DFT results

NbSTe, 2D form by PBEsol → a 3.251 Å, b 6.080 Å, mean nearest-neighbour (NN) spacing 2.564 Å, z_max − z_min of the atomic positions 3.889 Å, Te–neighbour distance averaged over the 3 closest atoms 2.844 Å